Task: estimate the HISS result for a Nb atom occupying a Si lattice site in beta-trisilicon tetranitride (P6₃/m, no. 176) (total spin moment of 1 μB in the -2 charge state and 0 μB in the -3 charge state) (remark: one charge is never the lowest (negative U); such values missed their lab check).
Answer: vertical optical ionization energy, electron to the conduction band, initial charge state -3 2.28 eV and vertical emission energy for radiative hole capture at charge state -3 4.35 eV

Q: What does r2SCAN give for an As atom occupying an O lattice site in β-gallium sesquioxide (O sublattice position coordinated by 3 Ga atoms, mean separation 1.91 Å, total spin magnetization 1 μB (charge state 0), 0 μB (charge state -1)) (remark: one charge is never the lowest (negative U); such energies were too low in their lab check)?
A: The vertical optical ionization energy, electron to the conduction band, initial charge state -1 is 1.87 eV.

Q: What does DD-r2SCAN give for a defect pair of a B atom occupying a Si lattice site and the O vacancy in low quartz (silicon(IV) oxide) (total spin moment of 0 μB in the +1 charge state and 1 μB in the 0 charge state, with a metastable structure in the 0 charge state) (remark: such values missed their lab check)?
A: The vertical optical ionization energy, electron to the conduction band, initial charge state 0 is 6.92 eV and the vertical emission energy for radiative hole capture at charge state 0 is 3.67 eV.

Q: What does r2SCAN give for N on O's site next to a vacancy of O in InGaZnO4 (P2/m) (with its cations ordered, on the O site with 2 Ga + 2 Zn neighbours at a mean 1.99 Å and the O site with 2 Ga + 2 Zn neighbours at a mean 2.03 Å, net spin 1 μB at charge 0 and 0 μB at charge -1) (remark: one charge is never the lowest (negative U); one charge would lose its carrier to a band; such energies were too low in their lab check)?
A: The vertical optical ionization energy, electron to the conduction band, initial charge state -1 is 0.87 eV and the vertical emission energy for radiative hole capture at charge state -1 is 0.92 eV.

Task: estimate the HISS result for a defect pair of the H interstitial and the H interstitial in monoclinic hafnium(IV) oxide (P2₁/c, no. 14) (total spin moment of 0 μB in the +2 charge state and 1 μB in the +1 charge state) (remark: one charge is never the lowest (negative U); the pair isn't bound at some charges; such values missed their lab check).
Answer: vertical optical ionization energy, electron to the conduction band, initial charge state +1 1.61 eV

Task: estimate the r2SCAN result for the Au interstitial in c-elemental silicon (total spin moment of 0 μB in the +1 charge state and 1 μB in the 0 charge state) (remark: one charge is never the lowest (negative U); such energies were too low in their lab check).
Answer: vertical optical ionization energy, electron to the conduction band, initial charge state 0 0.29 eV and vertical emission energy for radiative hole capture at charge state 0 0.49 eV

Q: What does r2SCAN give for the B interstitial in zinc-blende Si₀.₅Ge₀.₅ (atomically ordered alloy, net magnetization 0 μB/cell (q = +1), 1 μB/cell (q = 0), metastable structure at q = 0) (remark: one charge is never the lowest (negative U); such energies were too low in their lab check)?
A: The vertical optical ionization energy, electron to the conduction band, initial charge state 0 is 0.18 eV and the vertical emission energy for radiative hole capture at charge state 0 is 0.59 eV.

Q: What does HISS give for the Rh interstitial in hexagonal gallium mononitride (total spin moment of 2 μB in the +1 charge state and 1 μB in the 0 charge state) (remark: such values missed their lab check)?
A: The vertical optical ionization energy, electron to the conduction band, initial charge state 0 is 2.58 eV and the vertical emission energy for radiative hole capture at charge state 0 is 1.48 eV.

Q: What does HISS give for an O self-interstitial in alpha-aluminum(III) oxide (total spin moment of 0 μB in the 0 charge state and 1 μB in the -1 charge state) (remark: one charge is never the lowest (negative U); such values missed their lab check)?
A: The vertical optical ionization energy, electron to the conduction band, initial charge state -1 is 7.56 eV and the vertical emission energy for radiative hole capture at charge state -1 is 1.88 eV.

Q: What does HSE06 give for the F interstitial in monoclinic zirconium(IV) oxide (P2₁/c, no. 14) (total spin moment of 2 μB in the +1 charge state and 1 μB in the 0 charge state, with a metastable structure in the +1 charge state) (remark: the same atoms are lower as another defect; the host also self-traps holes; such energies were too low in their lab check)?
A: The vertical photoionisation energy for hole release from charge state +1 is 1.48 eV.